Simulation summary

Formula	Case	Method	Remark	Result
α-cristobalite SiO₂(101) with a single-silanol density of 4.9 nm⁻²	reaction O-ZnCl* + H2O → O-Zn(OH)* + HCl (co-reactant's ligand exchange; following O-H* + ZnCl2 → O-ZnCl* + HCl; the grafted Zn is bonded to one O and one OH of the surface), in-plane supercell area of 1.63 nm²	rev-vdW-DF2//r2SCAN+rVV10	not checked against measurements	initial-state adsorption energy ΔE_ads (negative if energetically favourable) -0.92 eV; reaction energy with reactants and products at infinite separation 0.76 eV; ΔE_rxn (separated reactants → separated products, best site found) 0.64 eV; energy change on going from infinitely separated reactants to surface-bound products, before any desorb 0.33 eV; energy cost of releasing the product molecule from the surface into the gas phase 0.43 eV
Si(100)-(2×1), with one Cl on each dimer atom	etch step (*Si)2(*SiCl)SiCl + ClF(g) → (*Si)2SiClF + *SiCl2 (ClF breaking the Si-Si dimer bond), 1.18 nm² cell	r2SCAN+rVV10	not checked against measurements	binding energy of the reactant to the surface (negative if bound) -0.21 eV; reaction energy at the most favourable site found (product relative to separated reactants) -3.99 eV
β-Si3N4(0001) with 6.0 NH2 and 6.0 NH per nm²	reaction N-H* + TaCl5 → N-TaCl4* + HCl (first ligand exchange), 1.50 nm² cell	r2SCAN+rVV10	not checked against measurements	binding energy before reaction (negative if bound) -1.56 eV
clean Ge(111)-2x2, adatom model	reaction GeH3SiH3(g) → GeH2SiH3* + H* (dissociative adsorption; GeH2SiH3 goes to the Ge rest atom and H to the Ge adatom) at an adatom and the nearest rest atom (bare Ge and bare Ge), A = 1.66 nm² per surface cell	HSE06-D3(BJ)//r2SCAN+rVV10	not checked against measurements	binding energy before reaction (negative if bound) -0.56 eV; E_rxn (product vs. separated reactants) -1.51 eV